Computed values

Pb5SnS3Te3 (P3m1, no. 156) was studied in DFT-r2SCAN, where its lowest photon energy hν with α ≥ 10 μm⁻¹ equals 1.482 eV, its reflectivity at 589 nm equals 57.74 %, its n(589 nm) equals 6.213, its optical extinction coefficient at a wavelength of 589 nm equals 2.603, its n(193 nm) equals 1.060 and its optical extinction coefficient at a wavelength of 193 nm equals 1.457.